- tantalum niobium arsenide (TaNb5As6) (P-6m2), V(Nb)[0] center (site 2 of 3), vs. pure elements, 36 atoms/cell: r²SCAN formation energy E_f 4.0 eV
- AlB2-type molybdenum diboride, V(B)[0] center, 24-atom supercell, B-rich conditions: PBEsol formation energy E_f -0.3 eV
- TiMoS2Se2 (P3m1), Se(Mo)[0] center, vs. pure elements, 24 atoms/cell: RPBE (remark: doubtful: it includes the strain energy of another functional's geometry) formation energy E_f 5.1 eV
- tantalum tungsten nitride (TaWN2) (Imm2), V(W)[0] center, vs. pure elements, 32 atoms/cell: PBE formation energy E_f -2.1 eV
- Ti5CN4 (C2/m), neutral Ti vacancy (next to 6 N), 30-atom cell, from the pure elements: LDA (remark: doubtful: it includes the strain energy of another functional's geometry) formation energy E_f 4.6 eV
- HfSTe, V(Hf)[0] center in a sheet, biaxial strain ε_∥ = +2%, cell size 36 atoms, pure-element references: PBEsol (remark: doubtful: it includes the strain energy of another functional's geometry) formation energy E_f 4.7 eV
- CuPt-ordered GaP0.5As0.5, Ga(As)[0] center, vs. pure elements, 28 atoms/cell: r²SCAN (remark: doubtful: it includes the strain energy of another functional's geometry) formation energy E_f 2.6 eV
- YLuCl6 (P-6), neutral O interstitial, 24-atom cell, from the pure elements: r²SCAN formation energy E_f 0.5 eV
- GeSiO4 (P-421m), neutral Si-on-Ge antisite, 24-atom cell, from the pure elements: PBEsol (remark: doubtful) formation energy E_f -3.0 eV
- Pd5TlAs (P4/mmm), neutral Tl vacancy, 28-atom cell, from the pure elements: PBE (remark: doubtful: it includes the strain energy of another functional's geometry) formation energy E_f 2.0 eV
- In2PAs (R3m), neutral In vacancy (next to 1 As and 3 P), 28-atom cell, from the pure elements: PBE formation energy E_f 4.0 eV
- alpha-gallium(II) telluride, Ga(Te)[0] center (site 2 of 3), 36-atom supercell, Ga-rich conditions: optB88-vdW (remark: doubtful: it includes the strain energy of another functional's geometry) formation energy E_f 0.9 eV
- Na6SbBi (P-6m2), O(i)[0] center, vs. pure elements, 24 atoms/cell: PBE (remark: doubtful: it includes the strain energy of another functional's geometry) formation energy E_f -1.9 eV
- NbSiC2 (P3m1), V(Nb)[0] center (site 1 of 2), vs. pure elements, 32 atoms/cell: PBE (remark: doubtful: it includes the strain energy of another functional's geometry) formation energy E_f 3.5 eV
- Sc2TiSiO7 (Cm), V(O)[0] center (site 4 of 5), vs. pure elements, 33 atoms/cell: PBEsol (remark: doubtful: it includes the strain energy of another functional's geometry) formation energy E_f 6.2 eV
- ordered In0.5Ga0.5AlO3 (R3), In(Al)[0] center (site 1 of 2), vs. pure elements, 40 atoms/cell: MACE-MPA-0 (machine-learned potential) formation energy E_f 4.3 eV
- eta2-AlCu, V(Cu)[0] center (site 2 of 3), 30-atom supercell, Cu-rich conditions: PBE formation energy E_f 0.9 eV
- ordered Sc0.8Al0.2N (C2/m), V(Sc)[0] center (site 1 of 2), vs. pure elements, 30 atoms/cell: PBE (remark: doubtful: it includes the strain energy of another functional's geometry) formation energy E_f 9.0 eV
- calcium magnesium iodide (CaMg2I6), V(Mg)[0] center in a sheet, vs. pure elements, 27 atoms/cell: PBEsol formation energy E_f 4.6 eV
- Ge7Si3 (R3m), neutral Ge vacancy (site 5 of 7), 40-atom cell, Ge-rich: revPBE (remark: doubtful: it includes the strain energy of another functional's geometry) formation energy E_f 1.8 eV
- ordered W0.5Mo0.5 (Cmme), W(Mo)[0] center, 36-atom supercell, Mo-rich conditions: RPBE (remark: doubtful: it includes the strain energy of another functional's geometry) formation energy E_f 0.0 eV
- half-Heusler ScNiSb, Sc(Ni)[0] center, vs. pure elements, 24 atoms/cell: PBEsol formation energy E_f 4.4 eV
- niobium iron antimonide half-Heusler, V(Fe)[0] center, vs. pure elements, 24 atoms/cell: PET-OMat-S (machine-learned potential) formation energy E_f 2.4 eV
- bismuth indium selenide (BiInSe3), V(Se)[0] center (next to 1 Bi and 2 In) in a sheet, vs. pure elements, 20 atoms/cell: PBE+D3(BJ) (remark: doubtful: it includes the strain energy of another functional's geometry) formation energy E_f 2.2 eV